Simulation summary

crystal & case & functional & remark & net Mo growth per cycle (100 °C) [atoms/nm²] & net Si growth per cycle (100 °C) [atoms/nm²] & net Mo growth per cycle (200 °C) [atoms/nm²] & net Si growth per cycle (200 °C) [atoms/nm²] & net Mo growth per cycle (300 °C) [atoms/nm²] & net Si growth per cycle (300 °C) [atoms/nm²] \\
\hline
MoSi$_{2}$ deposited by thermal ALD (Mo(PF$_{3}$)$_{6}$ pulse, then Si$_{2}$H$_{6}$ pulse) on Mo/Si-terminated tetragonal MoSi$_{2}$(110) & doses: 10 Pa for 2 s then 100 Pa for 10 s, with 5 s purges & a mean-field microkinetic model on rev-vdW-DF2 (worse than guessing on published processes) & this model missed its lab check; no growth of MoSi2; that may be false, as this functional puts deposition too far uphill & 0.00 & 0.00 & 0.00 & 0.00 & 0.00 & 0.00 \\